Computed values

[HISS] oxygen-vacancy–sulfur complex near the interface of an amorphous La2O3 film on amorphous SiO2, a-La2O3 side of interface 1, d = 1.8 Å (remark: one site in one model; shallow levels aren't counted; the passivant doesn't stay bonded at the defect; the defect moves or rebonds away from this site; includes a wider rearrangement of the stack; a more oxidized form may be more stable; its depth differs with its charge): equilibrium trap charge state with E_F at E_v of a-La2O3 = 6 e, thermodynamically stable charge state for E_F at the a-La2O3 CBM = 0.00 e